DFT results

Calculations on monoclinic AgSeO₄ (C2/c) with r²SCAN and HSE06 yield a position of the strongest infrared absorption band of 791 1/cm, an integrated molar absorption coefficient of the strongest IR band of 1003 km/mol, a total integrated IR intensity of 3561 km/mol and a frequency of the highest polar LO mode of 890 1/cm.
With r²SCAN+rVV10 and r²SCAN, we obtain for orthorhombic PbO (plumbous oxide) (Pmn2₁) a position of the strongest infrared absorption band of 158 1/cm, an integrated molar absorption coefficient of the strongest IR band of 780 km/mol, a total integrated IR intensity of 1855 km/mol and a frequency of the highest polar LO mode of 535 1/cm.
Calculations on chalcopyrite beryllium silicon nitride with DFT (r2SCAN) yield a position of the strongest infrared absorption band of 769 1/cm, an integrated molar absorption coefficient of the strongest IR band of 1235 km/mol, a total integrated IR intensity of 4477 km/mol and a frequency of the highest polar LO mode of 1101 1/cm.
With r²SCAN+rVV10 and r²SCAN, we obtain for tetragonal HgCdTe₂ (P4̄m2) a position of the strongest infrared absorption band of 118 1/cm, an integrated molar absorption coefficient of the strongest IR band of 291 km/mol, a total integrated IR intensity of 565 km/mol and a frequency of the highest polar LO mode of 156 1/cm.
Calculations on monoclinic Gd₂WO₆ (P2/c) with r²SCAN and HSE06 yield a position of the strongest infrared absorption band of 338 1/cm, an integrated molar absorption coefficient of the strongest IR band of 1513 km/mol, a total integrated IR intensity of 9849 km/mol and a frequency of the highest polar LO mode of 850 1/cm.
With DFT (r2SCAN), we obtain for ferroelectric rubidium dihydrogen orthophosphate a position of the strongest infrared absorption band of 2467 1/cm, an integrated molar absorption coefficient of the strongest IR band of 3814 km/mol, a total integrated IR intensity of 11533 km/mol and a frequency of the highest polar LO mode of 2632 1/cm.
With DFT (r2SCAN), we obtain for rhombohedral Zn₂ScSbO₆ (R3) a position of the strongest infrared absorption band of 412 1/cm, an integrated molar absorption coefficient of the strongest IR band of 2834 km/mol, a total integrated IR intensity of 8260 km/mol and a frequency of the highest polar LO mode of 732 1/cm.
With DFT (r2SCAN), we obtain for KTbP4O12 (P21) a position of the strongest infrared absorption band of 900 1/cm, an integrated molar absorption coefficient of the strongest IR band of 1397 km/mol, a total integrated IR intensity of 13187 km/mol and a frequency of the highest polar LO mode of 1337 1/cm.
With r²SCAN and HSE06, we obtain for GdBiO3 (R-3) a position of the strongest infrared absorption band of 223 1/cm, an integrated molar absorption coefficient of the strongest IR band of 2255 km/mol, a total integrated IR intensity of 5103 km/mol and a frequency of the highest polar LO mode of 611 1/cm.
Calculations on monoclinic AgFeSi₂O₆ (C2/c) with r²SCAN+U and HSE06 yield a position of the strongest infrared absorption band of 866 1/cm, an integrated molar absorption coefficient of the strongest IR band of 1651 km/mol, a total integrated IR intensity of 8862 km/mol and a frequency of the highest polar LO mode of 1121 1/cm.
With r²SCAN+rVV10 and r²SCAN, we obtain for RbNaS (P4/nmm) a position of the strongest infrared absorption band of 204 1/cm, an integrated molar absorption coefficient of the strongest IR band of 309 km/mol, a total integrated IR intensity of 524 km/mol and a frequency of the highest polar LO mode of 279 1/cm.
With DFT (r2SCAN), we obtain for trigonal SrIr₂P₂ (P3₂21) a position of the strongest infrared absorption band of 342 1/cm, an integrated molar absorption coefficient of the strongest IR band of 1210 km/mol, a total integrated IR intensity of 4350 km/mol and a frequency of the highest polar LO mode of 492 1/cm.
With r²SCAN+U and HSE06, we obtain for LaMgFeSnO6 (Pc) a position of the strongest infrared absorption band of 228 1/cm, an integrated molar absorption coefficient of the strongest IR band of 710 km/mol, a total integrated IR intensity of 9185 km/mol and a frequency of the highest polar LO mode of 733 1/cm.
Calculations on orthorhombic CdPt₃O₆ (Cmmm) with DFT (r2SCAN) yield a position of the strongest infrared absorption band of 612 1/cm, an integrated molar absorption coefficient of the strongest IR band of 1513 km/mol, a total integrated IR intensity of 3725 km/mol and a frequency of the highest polar LO mode of 695 1/cm.
Calculations on tetragonal Ca₄Bi₂O (I4/mmm) with r²SCAN+rVV10 and r²SCAN yield a position of the strongest infrared absorption band of 328 1/cm, an integrated molar absorption coefficient of the strongest IR band of 1823 km/mol, a total integrated IR intensity of 3835 km/mol and a frequency of the highest polar LO mode of 374 1/cm.
With r²SCAN+rVV10 and r²SCAN, we obtain for tetragonal Ba₂OSe (P4/nmm) a position of the strongest infrared absorption band of 252 1/cm, an integrated molar absorption coefficient of the strongest IR band of 1045 km/mol, a total integrated IR intensity of 2109 km/mol and a frequency of the highest polar LO mode of 457 1/cm.
Calculations on triclinic Cu₄P₃Se₄ (P1̄) with DFT (r2SCAN) yield a position of the strongest infrared absorption band of 360 1/cm, an integrated molar absorption coefficient of the strongest IR band of 192 km/mol, a total integrated IR intensity of 762 km/mol and a frequency of the highest polar LO mode of 457 1/cm.
Calculations on orthorhombic HgZn₃Te₄ (Pmn2₁) with r²SCAN+rVV10 and r²SCAN yield a position of the strongest infrared absorption band of 176 1/cm, an integrated molar absorption coefficient of the strongest IR band of 179 km/mol, a total integrated IR intensity of 1048 km/mol and a frequency of the highest polar LO mode of 202 1/cm.
Calculations on cubic CrPTe (P2₁3) with r²SCAN and PBEsol+U yield a position of the strongest infrared absorption band of 310 1/cm, an integrated molar absorption coefficient of the strongest IR band of 57.1 km/mol, a total integrated IR intensity of 93.5 km/mol and a frequency of the highest polar LO mode of 333 1/cm.
With r²SCAN+U and HSE06, we obtain for monoclinic FeV₃O₈ (Cm) a position of the strongest infrared absorption band of 471 1/cm, an integrated molar absorption coefficient of the strongest IR band of 3571 km/mol, a total integrated IR intensity of 16112 km/mol and a frequency of the highest polar LO mode of 1004 1/cm.
With DFT (r2SCAN), we obtain for pyrite-type RuS2 (Pa-3) a position of the strongest infrared absorption band of 372 1/cm, an integrated molar absorption coefficient of the strongest IR band of 904 km/mol, a total integrated IR intensity of 1064 km/mol and a frequency of the highest polar LO mode of 405 1/cm.
With r²SCAN+U and HSE06, we obtain for weberite-type Ag₂MgCrF₇ a position of the strongest infrared absorption band of 488 1/cm, an integrated molar absorption coefficient of the strongest IR band of 457 km/mol, a total integrated IR intensity of 2820 km/mol and a frequency of the highest polar LO mode of 632 1/cm.
With DFT (r2SCAN), we obtain for orthorhombic AgAlS₂ (silver thioaluminate) (Pna2₁) a position of the strongest infrared absorption band of 444 1/cm, an integrated molar absorption coefficient of the strongest IR band of 398 km/mol, a total integrated IR intensity of 1470 km/mol and a frequency of the highest polar LO mode of 496 1/cm.
With r²SCAN+U and HSE06, we obtain for monoclinic SrWF₅ (C2/c) a position of the strongest infrared absorption band of 476 1/cm, an integrated molar absorption coefficient of the strongest IR band of 608 km/mol, a total integrated IR intensity of 1769 km/mol and a frequency of the highest polar LO mode of 590 1/cm.